Calculated properties

Crystal & Space group & System & Method & Result \\
\hline
PbGeGa2F10 & No. 5 & - & SevenNet-0 (machine-learned potential) & volume per atom 15.5 Å^3/atom \\
CaScZnGa & - & (110) surface slab, about 7 Å thick, with La for the outermost Ca & vdW-DF-cx & mean density of states in a window of roughly ±0.2 eV centred on EF 0.867 states/eV per atom \\